Computed values

An O atom (bonded to 1 Ga and 3 Zn; 3.16 Å from the defect) at an O vacancy holding one H (charge +1; as H on metal; the missing O was bonded to 1 Ga and 3 Zn; nearest metals Zn at 1.8 Å, Zn at 1.9 Å, Zn at 2.3 Å, Ga at 2.8 Å and Zn at 3.3 Å) in In-Ga-Zn oxide (amorphous, 1:3:6 metal atomic ratio) was studied in HSE06 on r2SCAN geometries (remark: such values missed their lab check; a learned potential made the glass), where its C_Q (e²qQ/h) of ¹⁷O equals 3.51 MHz. Within DFT (r2SCAN), a Ga atom (bonded to 4 O at 1.81 to 1.87 Å) in In-Ga-Zn oxide (amorphous, 1:4:1 metal atomic ratio) (defect-free, quenched sample 1) (remark: such values missed their lab check; a learned potential made the glass) is found to have a quadrupole interaction constant C_Q of the ⁷¹Ga nucleus of 18.7 MHz and an asymmetry parameter of the nuclear quadrupole interaction of 0.43. The reaction HCl(g) → HCl(surface, split or whole) on (111) surface of cubic bixbyite In$_2$O$_3$, initially clean, following adsorption of 3.4 HCl nm⁻² (1.78 nm² cell) was studied in (RPA+rSE)@PBEsol//r2SCAN+rVV10 (remark: not checked against measurements), where its cumulative average reaction energy up to this coverage, starting from zero equals -1.84 eV. The reaction MoOF4 → MoF4* + O* at a full inhibitor layer of acetylacetone (enol) (bound by Hacac → C5H7O2* + ½ H2; 3.3 per nm²) on bare Mo(110) slab (1.54 nm² cell) was studied in rev-vdW-DF2//r2SCAN+rVV10 (remark: not checked against measurements), where its energy of the adsorbed products relative to the separated reactants equals 0.37 eV. NbO (Pm$\bar{3}$m) (r2SCAN structure) was studied in hybrid DFT (HSE06), where its ρ₀λ product (constant mean free path approximation) equals 13.3 ×10⁻¹⁶ Ω m². Within scalar-relativistic r2SCAN, an isolated Mg⁰–Co⁰ atom pair (lowest electronic state found, spin-unrestricted) is found to have a net number of unpaired spins at a separation of 1 Å of 1, a net number of unpaired spins at a separation of 1.1 Å of 1, a net number of unpaired spins at a separation of 1.2 Å of 1, a net number of unpaired spins at a separation of 1.3 Å of 1, a net number of unpaired spins at a separation of 1.8 Å of 3 and a net number of unpaired spins at a separation of 2 Å of 3. Within ωB97M-V//ωB97X-D3(BJ), the gas-phase reaction Mo(cyclo[CH2CHCHCHCHCHCH])(CO)2 + cyclo[NHSiH2NHSiH2] → MoH(cyclo[CH2CHCHCHCHCHCH])(cyclo[NSiH2NHSiH2])(CO)2 (second reactant: a molecular model of a silazane ring of two Si; surface modeled: silicon nitride) (remark: not checked against measurements; a structure keeps a stray imaginary mode) is found to have a ΔH of reaction at 298 K of -57.2 kJ/mol, a molar Gibbs energy change on reaction at 100 °C and a pressure of 1 bar of 6.9 kJ/mol, a molar Gibbs energy change on reaction at 200 °C and a pressure of 1 bar of 25.2 kJ/mol, a molar Gibbs energy change on reaction at 300 °C and a pressure of 1 bar of 43.5 kJ/mol and a molar Gibbs energy change on reaction at 400 °C and a pressure of 1 bar of 61.8 kJ/mol. The band of the antisymmetric N-C stretch of CH3 bonded to N (mixed with the skeletal bend at Hf bonded to three N and Si; rock of CH3 bonded to N; 3 modes per cell) at the reacting site after the step Si-H* + Hf(NMe2)4 → Si-Hf(NMe2)3* + HNMe2 on Si$_{0.5}$Ge$_{0.5}$(100)-(2×1) at 1 ML H coverage (one H on each dimer atom) (1.2 nm² cell) was studied in DFT-PBEsol (remark: one random arrangement of the alloy; the product may have lower forms), where its ω$_{harm}$ (intensity-weighted mean) equals 1181 cm-1. the CH$_3$F/m-HfO$_2$($\bar{1}$11) adsorption system, fluorinated surface with 18.3 fluorine atoms/nm² (coverage 0.76 per nm², intact) was studied in r2SCAN+rVV10 (remark: the surface is metastable, as it has a lower form; a bond of the surface opens), where its Bader net charge on the adsorbed molecule or its fragments equals 0.05 e and its adsorbate-induced shift of the vacuum level equals -0.51 eV. Within transition-state theory on r2SCAN+rVV10, the reaction O-H* + RuCp2 → O-Ru(C5H5)* + CpH (RuCp2 = bis(cyclopentadienyl)ruthenium) at a full inhibitor layer of bis(dimethylamino)dimethylsilane (bound by SiMe2(NMe2)2 + H* → SiC4H12N* + C2H7N; 2.1 per nm²) on amorphous SiO2 with 4.1 OH per nm² (1.45 nm² cell, gas at 10 Pa) (remark: not checked against measurements; an unconfirmed saddle; one patch of a glass that a learned potential made; the slab has a lower form; with estimated vibrations) is found to have an Arrhenius activation energy for reaction from the adsorbed state (250 °C) of 2.38 eV, a log10 of the prefactor of the reaction from the adsorbed state in s⁻¹ at 250 °C of 11.6, a log10(k/s⁻¹) from the adsorbed state at 250 °C of -11.4, a log10 k$_r$ (reverse reaction, k$_r$ in s⁻¹) at 250 °C of 6.6 and a log10 of the reaction probability at 250 °C of -21.9. Within r2SCAN ΔSCF on r2SCAN+rVV10 geometries, a Cl atom (bonded to 3 Ir of the surface) of reacted SiMe2Cl2 (split into C2H6ClSi (on Ir) and Cl (on Ir)) on Ir(111) (clean surface) (coverage 0.98 per nm²) (remark: its lab check passed, but had no case like this; other products may be lower) is found to have an E$_B$(Cl 2p3/2) (E$_F$ = 0, calibrated to one experimental line) of 198.78 eV. Within DFT (r2SCAN), the Mg-Cl complex formed by replacing two Cu atoms with one Mg and one Cl in Cu (Fm$\bar{3}$m) (108-site supercell, 4.42 Å apart, on lattice sites 4.37 Å apart, sharing 2 host neighbours) is found to have a nearest Cl–Cu separation of 2.60 Å and a Cl off-site displacement of 0.02 Å. CH3CH2CH2CH3 adsorbed on Si-terminated C49-TiSi2(021) (axes a < c < b) was studied in optB88-vdW//rev-vdW-DF2 (remark: the same calculation in rev-vdW-DF2 missed its lab check), where its adsorption energy ΔE$_{ads}$ (exothermic negative) equals -0.45 eV and its formation energy w.r.t. CH$_4$(g) + H$_2$(g) equals 1.51 eV. Within harmonic transition-state theory on rev-vdW-DF2, the elementary step CH$_3$* + * → CH$_2$* + H* on Al$_3$Ti(110) with Al termination (remark: this method missed its lab check on barriers) is found to have a log10 k$_f$(200 °C) in s⁻¹ of 3.3, a log10 k$_f$(300 °C) in s⁻¹ of 4.8, a log10 k$_f$(400 °C) in s⁻¹ of 5.8 and a log10 of the reverse rate constant in s⁻¹ at 300 °C, per site at unit coverages of 6.3. The jump of one matrix aluminum atom into an adjacent vacant aluminum site in WAl$_5$ (P6$_3$22) (2.74 Å jump with fractional vector 0, -0.33, 0.25, from the 2d Al site to the 6g Al site) was studied in DFT-PBEsol (remark: not checked against measurements), where its migration energy E$_m$ equals 0.98 eV and its reverse migration barrier equals 0.58 eV. Within LAK on r2SCAN geometries, an In atom (bonded to 6 O at 2.08 to 2.37 Å) in In-Ga-Zn oxide (amorphous, 3:1:2 metal atomic ratio) (defect-free, quenched sample 2) (remark: such values missed their lab check, which had only other elements; a learned potential made the glass) is found to have a ¹¹⁵In NMR quadrupolar coupling parameter C_Q of 177 MHz.